Compound  Symmetry  Theory  Remark  Energy of mixing from HfNi2Si2 and TaNi2Si2 in the I4/mmm structure [meV/atom]
HfTaNi<sub>4</sub>Si<sub>4</sub>  Cmmm  LAK  doubtful: it includes the strain energy of another functional's geometry  6.071